ωB97M-V//r²SCAN+rVV10 gives the reaction In* + F* + Sn(acac)2(g) → In(acac)* + SnF(acac)(g) at a top In atom (originally bonded to 6 F) on InF3(01-12) surface (1.17 nm² cell) (remark: not checked against measurements) a reaction energy of the ligand's uptake of -0.63 eV.
DFT-HSE06 predicts that Rh at a substitutional site in diamond-cubic germanium (space group Fd-3m) (remark: an unsure finite-size correction; unreliable, as a larger cell changes the relaxation energy greatly; this method missed its lab check on levels) has a mean phonon energy (electron capture at charge 0) of 18 meV.
DFT-PBEsol predicts that the band of the antisymmetric deformation of SiH3 bonded to Si (2 modes per cell) at the reacting site before the step SiH3* → SiH* + H2(g) (at two bonded surface atoms (Si-SiH3 and Si-H)) on Si(110) slab with H atoms on the remaining surface sites (1.3 nm² cell) (remark: not checked against measurements) has an infrared intensity (per cell, field normal to the surface) of 2.3 km/mol.
rev-vdW-DF2 gives the step H2* + F* → HF* + H* on the (211) facet of Ir (remark: this method missed its lab check; the program warned about an electronic state; the path may rise further; only an estimate, as no saddle converged) an activation barrier from the separately adsorbed reactants of 0.10 eV.
RPBE//rev-vdW-DF2 predicts that the (11-20) surface of NbSi2 (space group P6422) (outer planes as cut: NbSi2/Nb2Si2/Si2/NbSi2 at depths of 0.0/1.2/1.3/2.4 Å) (remark: not checked against measurements) has a work function of 4.10 eV. When NbSi2 (P6222) is measured, the work function is 4.18 eV (298 K).
ωB97M-V/SMD//B3LYP-D4 gives the first transition state in the aqueous cleavage of the B-O bond of BF2-OSi(OH)3 (a cluster model of borosilicate glass) by HF with H3O⁺ (3 further explicit waters, etchant at 1 mol/L, its parts already together, associative path; at this point: B-F forms and H transfer) a B-O Wiberg bond order (bond to the leaving group) of 0.99, an intrinsic atomic orbital charge on the central B of 1.12 e, an intrinsic atomic orbital charge on the leaving O of -0.88 e and a B-F Wiberg bond order (forming bond) of 0.13.
RPBE predicts that MeSH adsorbed on bare cubic TaN(100), distorted (coverage 0.65 per nm², intact) (remark: the thin slab distorts; the surface is metastable, as it has a lower form) has a shortest bond from adsorbate S to surface Ta of 2.71 Å.
scalar-relativistic CCSD(T) gives a pair of neutral Ti and Fe atoms in vacuum (lowest electronic state found, relative to the separate atoms) (remark: not checked against measurements) an interaction energy (1.2 Å apart) of 12.65 eV.
optB86b-vdW gives a parallel bilayer of PtSe2 on HfS2 in AbC CaB stacking (sites lettered from the bottom, anions in capitals, strained to a common lattice) (remark: not checked against measurements) an electrostatic potential step (vacuum above minus below) of 102.0 mV.
CCSD(T)//ωB97X-D3(BJ) predicts that gas-phase NbO2F fragmenting into NbO2 and atomic fluorine (remark: not checked against measurements; some of this molecule's thresholds have a large triples correction) has a bond dissociation energy at 0 K of 6.04 eV.
RPBE on r²SCAN geometries predicts that one impact of a neutral 15 eV Ar atom on monoclinic HfO2(-111) after fluorination to a coverage of 18.3 F/nm² (incident along the normal, aimed at a point 0.1 Å from the highest Hf atom, on a line that passes 0.54 Å from F 1.8 Å above the top and 0.10 Å from Hf at the top, slab at 0 K, at the moment of the greatest force on the projectile) (remark: not checked against measurements; one trajectory, not a mean) has a potential energy (relative to the slab at rest and the projectile far away) of 5.81 eV.
DFT-r2SCAN gives Au in an interstitial position in zirconium(IV) oxide (space group Pca2_1) (remark: the guest may have taken a host atom's site; this charge state isn't settled) a distance from the Au atom to its nearest neighbour, O (charge -2) of 2.47 Å.
r²SCAN+rVV10 predicts that the band of the antisymmetric C-H stretch of CH2 bonded to C and S (mixed with the antisymmetric C-H stretch of CH3 bonded to C; one mode per cell) at the reacting site after the step EtSH → SEt* + H* (EtSH dissociates at a bond to H) on clean Mo(110) surface (1.1 nm² cell) (remark: not checked against measurements; the product may have lower forms) has an infrared intensity (per cell, field normal to the surface) of 0.2 km/mol.
DFT-r2SCAN gives an additional N atom in a-MoN (mean over cells, without zero-point energy) (remark: not checked against measurements; the glass itself settled at a saddle, which makes this unsure; a most stable site has a host atom moved to another place, and a lower one may have been missed; one hop may have a higher saddle; the chain of hops may not join up in DFT; leaves out a cell with no converged saddle; exchange with the host's own atoms wasn't searched, and may be easier; for H in metallic glasses such barriers are mostly above the measured ones; a learned potential made the glass) an activation energy of diffusion of 2.50 eV.
DD-PBE0 on HSE06 geometries predicts that B on C's site next to interstitial O in 4H-SiC (space group P63mc) (4H polytype, charge +2, spin 1/2, on the quasi-cubic site of C, about Cs symmetry, nucleus: Si with 4 C at 1.88 to 1.90 Å, 2.91 Å from the atom with the most spin) (remark: the isotropic part lacks core polarization) has an isotropic ²⁹Si hyperfine coupling a of 6.84 MHz and an axial ²⁹Si hyperfine coupling b (A∥ = a + 2b) of -2.35 MHz.
ωB97M-V/SMD//B3LYP-D4 gives the second transition state in the aqueous cleavage of the B-O bond of [B(OH)2F-OSiH3]⁻ (a cluster model of borosilicate glass) by H3PO4 (3 further explicit waters, etchant at 1 mol/L, dissociative path; at this point: B-O forms) an intrinsic atomic orbital charge on the central B of 0.99 e, an intrinsic atomic orbital charge on the leaving O of -0.91 e and a B-O Wiberg bond order (forming bond) of 0.24.